First-principles data

Calculations on MgAl2SiN4 [Pmn21] (temperature: 300) with Boltzmann equation in r2SCAN+rVV10 yield a mean lattice thermal conductivity at 300 K by the Boltzmann equation in r2SCAN of 105.70 W/(m K), a lattice thermal conductivity in r2SCAN with dispersion forces at 300 K in the worst direction of 101.70 W/(m K), a ratio of the best direction's lattice thermal conductivity to the worst's at 300 K by the Boltzmann equation in r2SCAN of 1.08, a mean width of the phonons, as a share of their frequency, at 300 K by the Boltzmann equation in r2SCAN of 0.28 % and a share of the lattice thermal conductivity that is tunnelling between modes at 300 K by the Boltzmann equation in r2SCAN of 0.27 %.
With Boltzmann equation in r2SCAN, we obtain for GaAsO4 [Cmmm] (temperature: 300, grain: 20) a mean lattice thermal conductivity at 300 K by the Boltzmann equation in r2SCAN of 30.11 W/(m K), a lattice thermal conductivity in its worst direction at 300 K by the Boltzmann equation in r2SCAN of 12.53 W/(m K), a ratio of the best direction's lattice thermal conductivity to the worst's at 300 K by the Boltzmann equation in r2SCAN of 3.27, a mean width of the phonons, as a share of their frequency, at 300 K by the Boltzmann equation in r2SCAN of 1.20 %, a share of the lattice thermal conductivity that is tunnelling between modes at 300 K by the Boltzmann equation in r2SCAN of 1.00 % and a mean lattice thermal conductivity in r2SCAN at 300 K in grains of 20 nm of 10.5 W/(m K).